Sn in I41/amd, white-tin-type structure, in shear on (110) along [001], other stresses relaxed; r2SCAN meta-GGA; length of the most stretched Sn–Sn bond at 0% shear strain: 3.050 Å; length of the most stretched Sn–Sn bond at 1.4% shear strain: 3.054 Å; length of the most stretched Sn–Sn bond at 3.5% shear strain: 3.059 Å; length of the most stretched Sn–Sn bond at 7% shear strain: 3.071 Å